Computed values

aqueous Si–Si hydrolysis of the silicon model cluster SiF3–SiH2SiH3, 3 further explicit waters, in pure water, associative path / PBE0-D3(BJ)/SMD//B3LYP-D4 (remark: this method missed its lab check) / maximum Gibbs energy rise from the reactants or any minimum to a later transition state at 25 °C 83.6 kJ mol⁻¹ / log10 of the Eyring rate constant per bond (s⁻¹) in pure water at 25 °C -1.9
aqueous-phase hydrolysis by H2O of the Si–N bond of the SiO_xN_y model cluster Si(OSiH3)(NH2)2-NHSiH3, 3 further explicit waters, in pure water, an alternative to the lowest path found, associative path / ωB97M-V/SMD//B3LYP-D4 (remark: this method missed its lab check; ωB97M-V's Si-N barriers are far below those from measured etch rates) / maximum Gibbs energy rise from the reactants or any minimum to a later transition state at 25 °C 84.9 kJ mol⁻¹
aqueous cleavage of the Si-O bond of SiF-O at a corner of the cube Si8O12, whose other corners bear H (a cluster model of SiO2) by H3PO4, 3 further explicit waters, etchant at 1 mol/L, associative path / LC-ωPBE-D3(BJ)/SMD//B3LYP-D4 (remark: this method missed its lab check) / maximum Gibbs energy rise from the reactants or any minimum to a later transition state at 25 °C 68.7 kJ mol⁻¹ / log₁₀(k_TST/s⁻¹) per bond (25 °C, [etchant] = 1 M) 0.8
Si–N bond cleavage by H3PO4 at SiF2-NH in the SiF2NH(SiH2NH) ring (silicon nitride cluster model) in aqueous solution, 3 further explicit waters, etchant at 1 mol/L, associative path / ωB97M-V/C-PCM//B3LYP-D4 (remark: this method missed its lab check; ωB97M-V's Si-N barriers are far below those from measured etch rates) / maximum Gibbs energy rise from the reactants or any minimum to a later transition state at 25 °C 40.0 kJ mol⁻¹ / log₁₀(k_TST/s⁻¹) per bond (25 °C, [etchant] = 1 M) 5.8
H3PO4-assisted Si-Ge hydrolysis step in aqueous etching of SiGe (modeled by the Si(OH)3-GeH3 cluster), 3 further explicit waters, etchant at 1 mol/L, an alternative to the lowest path found, associative path / ωB97M-V/SMD//B3LYP-D4 (remark: this method missed its lab check; ωB97M-V's barriers for Ge and SiGe are far above those from measured etch rates) / maximum Gibbs energy rise from the reactants or any minimum to a later transition state at 25 °C 96.2 kJ mol⁻¹
In(OH)2(H2O)–AsH2 + H2O (aqueous In–As cleavage, InAs cluster model), 2 further explicit waters, in pure water, hydrolysis / ωB97M-V/C-PCM//B3LYP-D4 (remark: this method missed its lab check; the metal has fewer neighbors than in many solids, so may react far more easily than its film; the metal may hold too few waters; ωB97M-V's barriers on metals are below measured ones) / maximum Gibbs energy rise from the reactants or any minimum to a later transition state at 25 °C 123.2 kJ mol⁻¹ / log10 of the Eyring rate constant per bond (s⁻¹) in pure water at 25 °C -8.8
OH⁻-induced splitting of the Si–N bond of the water-solvated silicon nitride cluster SiF3-NHSi(NH2)3, 3 further explicit waters, etchant at 1 mol/L, associative path / ωB97M-V/C-PCM//B3LYP-D4 (remark: this method missed its lab check; ωB97M-V's Si-N barriers are far below those from measured etch rates) / maximum Gibbs energy rise from the reactants or any minimum to a later transition state at 25 °C 61.1 kJ mol⁻¹ / log₁₀(k_TST/s⁻¹) per bond (25 °C, [etchant] = 1 M) 2.1
oxidation of the Si–Ge bond in the SiGe cluster model Si(OH)F2-GeH3 by H2O2 in aqueous solution, 3 further explicit waters, etchant at 1 mol/L, multistep oxidation / LC-ωPBE-D3(BJ)/SMD//B3LYP-D4 (remark: this method missed its lab check; ωB97M-V's barriers for Ge and SiGe are far above those from measured etch rates) / maximum Gibbs energy rise from the reactants or any minimum to a later transition state at 25 °C 85.4 kJ mol⁻¹ / log₁₀(k_TST/s⁻¹) per bond (25 °C, [etchant] = 1 M) -2.2